Calculated properties

Q: What does PBEsol on HSE06 geometries give for Sc on Hf's site next to W on Hf's site in HfZrO4 (Pc) (polar orthorhombic phase, Hf and Zr in alternate (001) planes, charge 0, spin 1/2, about C1 symmetry, nucleus: Zr with 7 O at 2.03 to 2.25 Å, 3.47 Å from the atom with the most spin) (remark: hardly checked against measurements for such a metal; the isotropic part is numerically unsure by about 3 MHz; the isotropic part lacks core polarization)?
A: The ⁹¹Zr isotropic hyperfine coupling constant is -13.3 MHz.

Q: What does DD-PBE0 on HSE06 geometries give for a Ga dopant on a Zr site (Ga_Zr) in monoclinic zirconium dioxide (#14) (charge 0, spin 1/2, about C1 symmetry, nucleus: Zr with 7 O at 2.05 to 2.29 Å, 2.29 Å from the atom with the most spin) (remark: a lower, rearranged state exists; the isotropic part is numerically unsure by about 3 MHz; the isotropic part lacks core polarization)?
A: The ⁹¹Zr isotropic hyperfine coupling constant is 8.66 MHz.